DFT results

Task: estimate the vdW-DF2 result for BiTlKH [P3m1].
Answer: bulk modulus K 14 GPa

Task: estimate the DFT (PBEsol) result for Ru6Ga5P [Immm].
Answer: bulk modulus K 232 GPa

Task: estimate the DFT (r2SCAN) result for ZnBaGe$_{2}$O$_{6}$ [R$\bar{3}$].
Answer: bulk modulus K 112 GPa

Q: What does MACE-MPA-0 (machine-learned potential) give for BiLuSr$_{2}$O$_{6}$ [C2/m]?
A: The bulk modulus K is 124 GPa.

Task: estimate the DFT (PBEsol) result for Ca2MnS3 [P-3m1] (on the lattice of Ca2MgS3).
Answer: bulk modulus K 65 GPa

Task: estimate the PET-OMat-S (machine-learned potential) result for ZnNi$_{2}$Sc [P4/mmm] (at the lattice parameters of TiNi$_{2}$Zn).
Answer: bulk modulus K 175 GPa

Task: estimate the DFT (PBEsol) result for SrLi2Y3S6 [C2/m].
Answer: bulk modulus K 59 GPa

Task: estimate the PET-OMat-S (machine-learned potential) result for LaYNi4Ga2 [P-6m2].
Answer: bulk modulus K 87 GPa

Q: What does PET-MAD-S 1.6 (machine-learned potential) give for V4WC4O [R-3m]?
A: The bulk modulus K is 265 GPa.

Task: estimate the hybrid DFT (HSE06) result for MgAs$_{2}$O$_{6}$ [P$\bar{3}$1m].
Answer: bulk modulus K 155 GPa

Q: What does GFN1-xTB (tight binding) give for Cu8Ga [I4/mmm]?
A: The bulk modulus K is 60 GPa.

Q: What does PET-OMat-S (machine-learned potential) give for Ir$_{4}$MnV$_{3}$ [Cmmm]?
A: The bulk modulus K is 210 GPa.

Task: estimate the hybrid DFT (HSE06) result for Al$_{6}$Ga$_{2}$Rh [P$\bar{6}$2m].
Answer: bulk modulus K 91 GPa

Task: estimate the DFT (PBEsol) result for VFeGaC [P-3m1].
Answer: bulk modulus K 197 GPa

Q: What does PET-OMAD-S (machine-learned potential) give for SnAg$_{2}$MgSe$_{4}$ [I$\bar{4}$2m]?
A: The bulk modulus K is 50 GPa.

Q: What does DFT (PBEsol) give for InTi$_{2}$Si [P4/mmm]?
A: The bulk modulus K is 123 GPa.